First-principles data

According to HSE, a neutral Au vacancy (site 3 of 4) in Au9AgIn2 in P4/mmm (24-atom cell, from the pure elements) (remark: doubtful: it includes the strain energy of another functional's geometry) has a formation energy of 0.37 eV.

According to r²SCAN, the neutral point defect Te_Pd (site 1 of 2) in AuPd3Te8 in C2/m (36-atom simulation cell, with respect to the elemental phases) has a formation energy of 1.56 eV.

At the rVV10 level, the neutral point defect V_Zr (next to 3 Se and 3 Te) in HfSe3Te3Zr2 in P3m1 (36-atom simulation cell, with respect to the elemental phases) shows a formation energy of 4.54 eV.

According to r²SCAN, the neutral point defect V_Se (site 1 of 3) in ordered Cd0.75Zn0.25Se0.75Te0.25 in Pmm2 (32-atom simulation cell, with respect to the elemental phases) has a formation energy of 3.16 eV.

At the BLYP level, a neutral P-on-In antisite (site 5 of 7) in In7N2PAs4 in Imm2 (28-atom cell, from the pure elements) (remark: doubtful: it includes the strain energy of another functional's geometry) shows a formation energy of 0.21 eV.

According to r²SCAN, a neutral Al vacancy (site 4 of 5) in Ba2Al7Ge in P-4m2 (40-atom cell, from the pure elements) has a formation energy of 1.15 eV.

According to r²SCAN, a neutral Ag vacancy (2-fold site) in Ag3VF8 in C222 (36-atom cell, from the pure elements) has a formation energy of 1.02 eV.

According to MACE-MPA-0 (machine-learned potential), the neutral point defect Sc_Sb in As3Sb2Sc6Te in C2/m (36-atom simulation cell, with respect to the elemental phases) has a formation energy of 3.31 eV.

According to r2SCAN+rVV10, a neutral In vacancy in MnPd6In in P4/mmm (32-atom cell, from the pure elements) has a formation energy of 3.50 eV.

According to GGA-PBEsol, a neutral O interstitial in Ba5Sr2Au2 in P-3m1 (36-atom cell, from the pure elements) has a formation energy of -5.27 eV.

At the GGA-PBEsol level, the neutral point defect P_Te (site 2 of 2) in La8NP3Te4 in R-3m (32-atom simulation cell, with respect to the elemental phases) shows a formation energy of 0.43 eV.

According to r²SCAN, a neutral Pd vacancy (site 2 of 5) in MnPd14Au in P4/mmm (32-atom cell, from the pure elements) has a formation energy of 1.03 eV.

At the LDA level, the neutral point defect Ge_Si (next to 1 Ge and 3 Sn) in ordered Sn0.5Ge0.25Si0.25 in Pm (24-atom simulation cell, with respect to the elemental phases) (remark: doubtful: it includes the strain energy of another functional's geometry) shows a formation energy of -0.23 eV.

At the HSE level, a neutral Pt interstitial in PtGaAl4 in Fddd (24-atom cell, from the pure elements) (remark: doubtful: it includes the strain energy of another functional's geometry) shows a formation energy of -0.99 eV.

At the MACE-MPA-0 (machine-learned potential) level, neutral antisite vanadium on the iron sublattice in FeMoV2 in P4/mmm (32-atom simulation cell, with respect to the elemental phases) shows a formation energy of -0.01 eV.

At the GGA-PBEsol level, neutral antisite vanadium on the niobium sublattice in Mo5Nb2V5 in C2/m (36-atom simulation cell, with respect to the elemental phases) shows a formation energy of -0.09 eV.